Simulation summary

When Mo(CH$_2$CHCH)_ads → Mo_ads + CH$_2$CHCH_ads on molybdenum (110) is calculated with rev-vdW-DF2 (remark: this method puts whole depositions too far uphill), the ΔE$_{rxn}$ (species adsorbed separately) is -0.27 eV.

We ran HSE06 ΔSCF on r2SCAN+rVV10 geometries on a surface Si atom (bonded to Si and 2 Ge, and to O of the adsorbate; 0.1 Å below the adsorbate-free surface's top heavy atom) beside reacted hexafluoroacetylacetone (enol) (turned into C5H3F6O2 (with H from the slab, on Si)) on Si0.5Ge0.5(100)-(2×1), with one H on each dimer atom (coverage 0.82 per nm²) (remark: its lab check passed, but had no case like this; one random arrangement of the alloy; other products may be lower) and found that its Si 2p3/2 binding energy (referenced to the vacuum level of the adsorbate-free surface, calibrated to one measured line) is 104.99 eV and its ΔE$_B$(Si 2p3/2) relative to the substrate line is 0.99 eV.

When the gas-phase dissociative electron attachment e⁻ + PtO → Pt⁻ + O is calculated with r2SCAN-D4//ωB97X-D3(BJ) (remark: not checked against measurements; includes a large, rough spin-orbit shift), the thermodynamic energy threshold E$_{thr}$ at 0 K is 2.54 eV.

When the third transition state in the aqueous cleavage of the Si-O bond of SiF2-O in the ring SiF2O(SiH2O) (a cluster model of strained SiO2) by HF (3 further explicit waters, etchant at 1 mol/L, associative path; at this point: Si-O breaks) is calculated with B3LYP-D4/C-PCM, the interatomic distance r(Si-O) for the bond to the departing group is 2.198 Å and the modulus of the imaginary frequency ω$_i$ is 123 1/cm.